| formula | space group | system | method | remark | result |
|---|---|---|---|---|---|
| CuTiZr | P4/nmm, no. 129 | - | hybrid DFT (HSE06) | - | density of states within about 0.2 eV of the Fermi level 0.446 states/eV per atom |
| Mo8Ti | C2/m, no. 12 | (100) slab, 18.0 Å film | hybrid DFT (HSE06) | - | density of states within about 0.2 eV of the Fermi level 0.474 states/eV per atom |
| Al5Ni3Pt2 | P4/mmm, no. 123 | (101) slab, 8.7 Å film | r²SCAN+rVV10 | - | density of states within about 0.2 eV of the Fermi level 0.429 states/eV per atom |
| ScPdGa | Pnma | (001) surface, 15.0 Å film | DFT (r2SCAN) | - | density of states within about 0.2 eV of the Fermi level 0.677 states/eV per atom |
| Co3Zn | P-6m2, no. 187 | - | HSE12s | doubtful: the cells may be in different spin or electronic states, so their differences needn't come from the stated change | density of states within about 0.2 eV of the Fermi level 0.332 states/eV per atom; spin polarisation near the Fermi level -45.84 %; largest spin moment on one atom 2.296 μB |
| Hf3S2SeTe3 | Cm, no. 8 | two-dimensional structure, 2 layers | TM | - | density of states within about 0.2 eV of the Fermi level 0.147 states/eV per atom |
| RhCo8 | I4/mmm | - | hybrid DFT (HSE06) | - | density of states within about 0.2 eV of the Fermi level 0.407 states/eV per atom; spin polarisation near the Fermi level -48.89 %; largest spin moment on one atom 2.034 μB |
| AlCuPtTi | F-43m, no. 216 | (110) slab, 8.6 Å film | DFT-PBEsol | - | density of states within about 0.2 eV of the Fermi level 0.614 states/eV per atom |
| Fe6Ni2Pt | C2/m, no. 12 | - | DFT (r2SCAN) | - | density of states within about 0.2 eV of the Fermi level 0.669 states/eV per atom; spin polarisation near the Fermi level -61.08 %; largest spin moment on one atom 2.889 μB |
| RhTi3 | Cmcm, no. 63 | (001) slab, 4.4 Å film | rev-vdW-DF2 | - | density of states within about 0.2 eV of the Fermi level 1.550 states/eV per atom |
| Co2Ni2Pt | - | (001)-oriented film, about 8 Å thick ({110} on the underlying tetragonal axes), with Pd for the outermost Co | HISS | - | density of states within about 0.2 eV of the Fermi level 0.220 states/eV per atom; spin polarisation near the Fermi level -2.39 %; largest spin moment on one atom 2.310 μB |
| MnCoAlB2 | Amm2 | (010) surface, 5.8 Å film | hybrid DFT (HSE06) | - | density of states within about 0.2 eV of the Fermi level 0.322 states/eV per atom |